First-principles data

## CuAl2 [Cmmm]
PET-OMAD-S (machine-learned potential) results
enthalpy of formation: -0.07 eV/atom
measured: CuAl2 (I4/mcm): formation enthalpy = -9.75 kcal/mol, or -0.141 eV/atom (298 K)

## B4 MgSe
PET-OMat-S (machine-learned potential) results
enthalpy of formation: -1.26 eV/atom
measured: MgSe (rocksalt, Fm-3m): formation enthalpy = -272.3 kJ/mol (298 K)

## CIY [C2/m, no. 12]
r²SCAN results
remark: doubtful: it includes the strain energy of another functional's geometry
enthalpy of formation: -1.17 eV/atom

## Co2MnNi2W3 [Fmm2, no. 42]
r²SCAN results
remark: doubtful: it includes the strain energy of another functional's geometry
enthalpy of formation: 0.20 eV/atom

## Sn3PbSe4, sheet
PBE results
remark: doubtful: it includes the strain energy of another functional's geometry
enthalpy of formation: -0.42 eV/atom

## ordered Sc0.25In0.25Ga0.5BN2 [C2, no. 5]
PBEsol results
enthalpy of formation: -0.78 eV/atom

## chalcopyrite CuAlSe2 [I-42d]
MS2 results
remark: doubtful: it includes the strain energy of another functional's geometry
enthalpy of formation: -0.63 eV/atom

## ordered Sn0.25Si0.75 [I-42d, no. 122]
r²SCAN results
remark: doubtful: it includes the strain energy of another functional's geometry
enthalpy of formation: 0.47 eV/atom

## ZrPbO4 [I41/amd]
SevenNet-l3i5 (machine-learned potential) results
enthalpy of formation: -1.91 eV/atom

## HSi3 [P-3m1, no. 164]
LDA results
enthalpy of formation: 0.01 eV/atom

## AlGa3In2N6 [Cm, no. 8]
LDA results
remark: doubtful: it includes the strain energy of another functional's geometry
enthalpy of formation: -0.64 eV/atom

## Ge2NiPt [Pmc2_1, no. 26]
PBE results
enthalpy of formation: -0.38 eV/atom